crystal	system	theory	remark	log₁₀ of the second-order rate constant (cm³ molecule⁻¹ s⁻¹) in the infinite-pressure limit at 100 °C	log₁₀ of the second-order rate constant (cm³ molecule⁻¹ s⁻¹) in the infinite-pressure limit at 200 °C	log₁₀ of the second-order rate constant (cm³ molecule⁻¹ s⁻¹) in the infinite-pressure limit at 300 °C	log₁₀ of the second-order rate constant (cm³ molecule⁻¹ s⁻¹) in the infinite-pressure limit at 400 °C
the gas-phase abstraction Rh(Me-amd)(CO)2 + NH2 → Rh(CH3NC(CH3)NCH2)(CO)2 + NH3	Me-amd: N,N'-dimethylacetamidinate	transition-state theory with Eckart tunneling on PBE0-D3(BJ)//ωB97X-D3(BJ)	not checked against measurements; overstated, as the saddle lies below the reactants	-11.4	-12.0	-12.4	-12.6
gas-phase conversion of Al(C₂H₅)₂(OH) to Al(C₂H₅)(OH)₂ via protonolysis by H₂O with release of C₂H₆	-	transition-state theory with Eckart tunneling on PBE0-D3(BJ)//ωB97X-D3(BJ)	the same calculation in ωB97M-V missed its lab check on rates; overstated, as the saddle lies below the reactants	-11.6	-12.1	-12.3	-12.4